Compound	Symmetry	Case	Functional	Theoretical band-gap energy [eV]
Pb2MgS3	P-3m1, no. 164	in the Pb2CdS3 lattice	HSE06 hybrid DFT	1.2